DFT results

Formula  Case  Theory  Remark  Result
amorphous InGaZnO_x (In/Ga/Zn molar ratio 4/1/1)  O atom (bonded to 4 In at 2.15 to 2.28 Å), quenched, defect-free, sample ID 7  r²SCAN with semicore states  such values missed their lab check; a learned potential made the glass  ¹⁷O NMR quadrupolar coupling parameter C_Q -2.65 MHz
In2O3 with an amorphous structure  O atom (of a hydroxyl; neighbours In at 2.17 Å (which has 5 O), In at 2.33 Å (6 O), In at 2.43 Å (5 O); H at 0.995 Å; 1.0 Å from the defect) at interstitial H (charge -1; as a hydroxyl; nearest metals In at 2.5 Å, In at 2.6 Å, In at 2.8 Å, In at 2.8 Å and In at 3.0 Å)  DFT-r2SCAN  such values missed their lab check; a learned potential made the glass; it may ionize in a larger cell; metals trap two of the electrons, and in HSE06 such forms are almost never as stable as charge +1; includes a lasting rearrangement of the glass  ¹⁷O NMR quadrupolar coupling parameter C_Q -3.76 MHz; quadrupolar asymmetry parameter η_Q 0.72
amorphous gallium zinc oxide with an atomic Ga:Zn ratio of 1:1  O atom (bonded to 1 Ga and 3 Zn; 3.26 Å from the defect) at interstitial H (charge +1; as a hydroxyl; nearest metals Ga at 2.4 Å, Zn at 2.4 Å, Ga at 3.0 Å, Zn at 3.1 Å and Zn at 3.5 Å)  HSE06 on r²SCAN geometries  such values missed their lab check; a learned potential made the glass; the sign means little, as η is near 1  ¹⁷O NMR quadrupolar coupling parameter C_Q -2.78 MHz
amorphous indium gallium oxide with an atomic In:Ga ratio of 1:2  O atom (bonded to 2 In and 1 Ga at 1.91 to 2.05 Å), quenched, defect-free, sample ID 3  r²SCAN with semicore states  such values missed their lab check; a learned potential made the glass  ¹⁷O NMR quadrupolar coupling parameter C_Q 5.21 MHz
amorphous InGaZnO_x (In/Ga/Zn molar ratio 3/2/1)  O atom (neighbours Ga at 1.81 Å (which has 4 O), Zn at 2.00 Å (4 O), In at 2.08 Å (5 O); 2.46 Å from the defect) at an O vacancy (charge +2; the missing O was bonded to 1 In, 1 Ga and 1 Zn; nearest metals In at 2.2 Å, Ga at 2.5 Å, Zn at 2.7 Å, Zn at 2.7 Å and In at 3.5 Å)  LAK on r²SCAN geometries  such values missed their lab check; a learned potential made the glass  ¹⁷O NMR quadrupolar coupling parameter C_Q 4.74 MHz; quadrupolar asymmetry parameter η_Q 0.31
amorphous InGaZnO_x (In/Ga/Zn molar ratio 1/4/1)  O atom (bonded to 3 Ga and 1 Zn; 3.29 Å from the defect) at interstitial H (charge +1; as a hydroxyl; nearest metals Ga at 2.3 Å, Zn at 2.4 Å, Zn at 2.4 Å, Ga at 2.7 Å and Ga at 3.0 Å)  HSE06 on r²SCAN geometries  such values missed their lab check; a learned potential made the glass  ¹⁷O NMR quadrupolar coupling parameter C_Q -2.73 MHz
amorphous indium gallium oxide with an atomic In:Ga ratio of 1:5  O atom (bonded to 3 Ga; 3.27 Å from the defect) at interstitial H (charge +1; as a hydroxyl; nearest metals Ga at 2.4 Å, Ga at 2.5 Å, Ga at 2.7 Å, Ga at 2.7 Å and In at 3.5 Å)  LAK on r²SCAN geometries  such values missed their lab check; a learned potential made the glass; includes a lasting rearrangement of the glass  ¹⁷O NMR quadrupolar coupling parameter C_Q 4.50 MHz
amorphous InGaZnO_x (In/Ga/Zn molar ratio 1/3/6)  O atom (bonded to 1 In, 1 Ga and 1 Zn; 3.30 Å from the defect) at an O vacancy holding one H (charge +1; as H on metal; the missing O was bonded to 4 Zn; nearest metals Zn at 1.8 Å, Zn at 2.1 Å, Zn at 2.7 Å, Zn at 2.8 Å and Ga at 3.5 Å)  LAK on r²SCAN geometries  such values missed their lab check; a learned potential made the glass  ¹⁷O NMR quadrupolar coupling parameter C_Q 4.59 MHz
amorphous InGaZnO_x (In/Ga/Zn molar ratio 2/1/3)  O atom (bonded to 1 In, 1 Ga and 2 Zn; 3.71 Å from the defect) at interstitial H (charge +1; as a hydroxyl; nearest metals Zn at 2.4 Å, Zn at 2.5 Å, In at 2.5 Å, Ga at 2.7 Å and In at 2.7 Å)  HSE06 on r²SCAN geometries  such values missed their lab check; a learned potential made the glass; includes a lasting rearrangement of the glass; the sign means little, as η is near 1  ¹⁷O NMR quadrupolar coupling parameter C_Q -3.42 MHz
amorphous indium gallium oxide with an atomic In:Ga ratio of 3:1  O atom (bonded to 3 In; 3.34 Å from the defect) at interstitial H (charge -1; as a hydroxyl; nearest metals In at 2.4 Å, In at 2.6 Å, In at 2.8 Å, In at 2.8 Å and In at 3.5 Å)  DFT-r2SCAN  such values missed their lab check; a learned potential made the glass; it may ionize in a larger cell; metals trap two of the electrons, and in HSE06 such forms are almost never as stable as charge +1; includes a lasting rearrangement of the glass  ¹⁷O NMR quadrupolar coupling parameter C_Q 5.15 MHz; quadrupolar asymmetry parameter η_Q 0.13
amorphous Ga-Zn oxide (Ga:Zn = 2:1)  O atom (bonded to 2 Ga and 1 Zn at 1.87 to 2.00 Å), defect-free, quenched sample 5  r²SCAN with semicore states  such values missed their lab check; a learned potential made the glass  ¹⁷O NMR quadrupolar coupling parameter C_Q 2.81 MHz
amorphous gallium zinc oxide with an atomic Ga:Zn ratio of 5:1  O atom (bonded to 2 Ga and 1 Zn; 3.49 Å from the defect) at an O vacancy (charge 0; the missing O was bonded to 2 Ga and 1 Zn; nearest metals Ga at 1.2 Å, Ga at 1.6 Å, Zn at 2.5 Å, Ga at 3.1 Å and Ga at 3.3 Å)  HSE06 on r²SCAN geometries  such values missed their lab check; a learned potential made the glass  ¹⁷O NMR quadrupolar coupling parameter C_Q 5.81 MHz
amorphous In-Ga-Zn oxide (In:Ga:Zn = 2:3:1)  O atom (bonded to 3 Ga at 1.84 to 1.95 Å), defect-free, quenched sample 5  r²SCAN with semicore states  such values missed their lab check; a learned potential made the glass  ¹⁷O NMR quadrupolar coupling parameter C_Q 4.71 MHz
amorphous Ga-Zn oxide (Ga:Zn = 1:2)  O atom (bonded to 2 Ga and 1 Zn; 3.76 Å from the defect) at interstitial H (charge -1; as a hydroxyl; nearest metals Ga at 2.3 Å, Ga at 2.5 Å, Ga at 2.5 Å, Zn at 3.0 Å and Zn at 3.5 Å)  HSE06 on r²SCAN geometries  such values missed their lab check; a learned potential made the glass; metals trap two of the electrons, and in HSE06 such forms are almost never as stable as charge +1  ¹⁷O NMR quadrupolar coupling parameter C_Q 5.20 MHz
amorphous indium gallium oxide with an atomic In:Ga ratio of 1:1  O atom (bonded to 2 In and 1 Ga; 3.08 Å from the defect) at interstitial H (charge -1; as a hydroxyl; nearest metals Ga at 2.3 Å, Ga at 2.5 Å, In at 2.5 Å, In at 3.2 Å and In at 3.2 Å)  DFT-r2SCAN  such values missed their lab check; a learned potential made the glass; metals trap two of the electrons, and in HSE06 such forms are almost never as stable as charge +1; includes a lasting rearrangement of the glass  ¹⁷O NMR quadrupolar coupling parameter C_Q 5.75 MHz; quadrupolar asymmetry parameter η_Q 0.46
amorphous In-Ga-Zn oxide (In:Ga:Zn = 3:1:1)  O atom (bonded to 3 In and 1 Zn; 3.71 Å from the defect) at an O vacancy (charge +2; the missing O was bonded to 4 In; nearest metals In at 2.2 Å, In at 2.5 Å, In at 2.6 Å, In at 2.7 Å and In at 3.1 Å)  DFT-r2SCAN  such values missed their lab check; a learned potential made the glass  ¹⁷O NMR quadrupolar coupling parameter C_Q -2.23 MHz; quadrupolar asymmetry parameter η_Q 0.23
amorphous indium zinc oxide with an atomic In:Zn ratio of 5:1  O atom (bonded to 4 In at 2.11 to 2.36 Å), quenched, defect-free, sample ID 3  LAK on r²SCAN geometries  such values missed their lab check; a learned potential made the glass  ¹⁷O NMR quadrupolar coupling parameter C_Q 1.70 MHz
amorphous InGaZnO_x (In/Ga/Zn molar ratio 2/1/1)  O atom (bonded to 1 In, 1 Ga and 2 Zn; 2.85 Å from the defect) at an O vacancy holding one H (charge +1; as H on metal; the missing O was bonded to 3 In and 1 Zn; nearest metals In at 2.0 Å, Zn at 2.0 Å, In at 2.3 Å, In at 2.4 Å and Ga at 3.2 Å)  LAK on r²SCAN geometries  such values missed their lab check; a learned potential made the glass  ¹⁷O NMR quadrupolar coupling parameter C_Q 3.22 MHz
amorphous In-Zn oxide (In:Zn = 2:1)  O atom (bonded to 2 In and 2 Zn; 3.09 Å from the defect) at an O vacancy with one H 3.7 Å away (charge -1; as H on metal; the missing O was bonded to 1 In and 2 Zn; the metals nearest to the vacant site are Zn at 1.7 Å, In at 1.8 Å, Zn at 1.8 Å, Zn at 3.0 Å and In at 3.4 Å)  HSE06 on r²SCAN geometries  such values missed their lab check; a learned potential made the glass; it may ionize in a larger cell; metals trap two of the electrons, and in HSE06 such forms are almost never as stable as charge +1  ¹⁷O NMR quadrupolar coupling parameter C_Q 4.62 MHz
amorphous indium zinc oxide with an atomic In:Zn ratio of 1:5  O atom (bonded to 4 Zn; 2.52 Å from the defect) at an O vacancy holding two H (charge +2; as one H on metal and a hydroxyl; the missing O was bonded to 4 Zn; nearest metals Zn at 1.7 Å, Zn at 2.0 Å, Zn at 2.2 Å, Zn at 2.6 Å and In at 3.1 Å)  HSE06 on r²SCAN geometries  such values missed their lab check; a learned potential made the glass; includes a lasting rearrangement of the glass; the sign means little, as η is near 1  ¹⁷O NMR quadrupolar coupling parameter C_Q 1.30 MHz
Ga2O3 with an amorphous structure  O atom (bonded to 3 Ga at 1.83 to 2.01 Å) (the lower in coupling of 2 such), quenched, defect-free, sample ID 8  r²SCAN with semicore states  such values missed their lab check; a learned potential made the glass  ¹⁷O NMR quadrupolar coupling parameter C_Q 4.67 MHz
amorphous gallium zinc oxide with an atomic Ga:Zn ratio of 1:5  O atom (bonded to 1 Ga and 2 Zn at 1.85 to 1.93 Å), quenched, defect-free, sample ID 4  LAK on r²SCAN geometries  such values missed their lab check; a learned potential made the glass  ¹⁷O NMR quadrupolar coupling parameter C_Q 4.00 MHz
InGaZnO4 with an amorphous structure  O atom (bonded to 1 Ga and 2 Zn; to 1 In, 1 Ga and 1 Zn without the defect; 3.83 Å from the defect) at an O vacancy with one H 2.3 Å away (charge -1; as H on metal; the missing O was bonded to 1 In and 2 Ga; the metals nearest to the vacant site are Ga at 1.5 Å, Zn at 1.6 Å, Zn at 2.3 Å, Ga at 2.5 Å and Ga at 3.0 Å)  HSE06 on r²SCAN geometries  such values missed their lab check; a learned potential made the glass; metals trap two of the electrons, and in HSE06 such forms are almost never as stable as charge +1  ¹⁷O NMR quadrupolar coupling parameter C_Q 4.71 MHz
amorphous In-Zn oxide (In:Zn = 1:3)  O atom (bonded to 1 In and 2 Zn; to 1 In and 3 Zn without the defect; 2.00 Å from the defect) at interstitial H (charge +1; as a hydroxyl; nearest metals Zn at 2.3 Å, Zn at 2.4 Å, Zn at 2.5 Å, Zn at 2.8 Å and In at 3.3 Å)  LAK on r²SCAN geometries  such values missed their lab check; a learned potential made the glass; includes a lasting rearrangement of the glass  ¹⁷O NMR quadrupolar coupling parameter C_Q 3.72 MHz
amorphous In-Ga-Zn oxide (In:Ga:Zn = 1:2:1)  O atom (bonded to 1 In, 1 Ga and 1 Zn; 2.12 Å from the defect) at interstitial H (charge -1; as a hydroxyl; nearest metals Ga at 2.4 Å, Ga at 2.4 Å, In at 2.8 Å, Ga at 2.9 Å and Ga at 3.0 Å)  LAK on r²SCAN geometries  such values missed their lab check; a learned potential made the glass; it may ionize in a larger cell; metals trap two of the electrons, and in HSE06 such forms are almost never as stable as charge +1; includes a lasting rearrangement of the glass  ¹⁷O NMR quadrupolar coupling parameter C_Q -2.99 MHz
amorphous indium zinc oxide with an atomic In:Zn ratio of 1:1  O atom (bonded to 1 In and 2 Zn at 1.92 to 2.07 Å), quenched, defect-free, sample ID 7  r²SCAN with semicore states  such values missed their lab check; a learned potential made the glass  ¹⁷O NMR quadrupolar coupling parameter C_Q 4.33 MHz
amorphous InGaZnO_x (In/Ga/Zn molar ratio 5/1/3)  O atom (bonded to 4 In; 3.35 Å from the defect) at interstitial H (charge -1; as H on metal; nearest metals Zn at 1.7 Å, In at 1.9 Å, In at 2.7 Å, In at 3.3 Å and Ga at 3.3 Å)  HSE06 on r²SCAN geometries  such values missed their lab check; a learned potential made the glass; usually not the lowest form at this charge  ¹⁷O NMR quadrupolar coupling parameter C_Q 2.32 MHz
amorphous indium zinc oxide with an atomic In:Zn ratio of 1:2  O atom (bonded to 1 In and 3 Zn; 3.47 Å from the defect) at interstitial H (charge +1; as a hydroxyl; nearest metals Zn at 2.3 Å, Zn at 2.5 Å, In at 2.7 Å, In at 2.7 Å and In at 2.7 Å)  DFT-r2SCAN  such values missed their lab check; a learned potential made the glass; the sign means little, as η is near 1  ¹⁷O NMR quadrupolar coupling parameter C_Q 2.49 MHz; quadrupolar asymmetry parameter η_Q 0.92